Computed values

Calculations on a Ga atom (neighbours O at 1.83, 1.86, 1.88 and 1.95 Å; nearest metal Ga at 2.96 Å; 2.15 Å from the defect) at an O vacancy (charge +2; the missing O was bonded to 1 In, 2 Ga and 1 Zn; nearest metals Ga at 2.1 Å, In at 2.2 Å, Ga at 2.3 Å, Zn at 2.4 Å and Ga at 3.6 Å) in a-InGaZnO4 (cooling rate 270 K/ps) with HSE06 on r2SCAN geometries (remark: such values missed their lab check; a learned potential made the glass) yield a nuclear quadrupole coupling constant C_Q of ⁷¹Ga of 49.1 MHz and an EFG tensor asymmetry of 0.29.